Simulation summary

InGaZnO$_4$ (amorphous, quench rate = 3 K/ps), O atom (bonded to 2 In, 1 Ga and 1 Zn; 3.21 Å from the defect) at an O vacancy holding two H (charge +2; as one H on metal and a hydroxyl; the missing O was bonded to 1 In, 1 Ga and 1 Zn; nearest metals In at 2.0 Å, Ga at 2.0 Å, Zn at 2.5 Å, Zn at 2.9 Å and Ga at 2.9 Å) by r2SCAN (remark: not checked against measurements; a learned potential made the glass; without the cell's charged background, about 0.2 eV higher per unit of positive charge; with the core hole its sign may differ) → initial-state O 1s binding-energy shift (relative to its element's mean in the defect-free film) 0.15 eV, initial-state O 1s binding-energy shift (relative to the same atom without the defect) 0.22 eV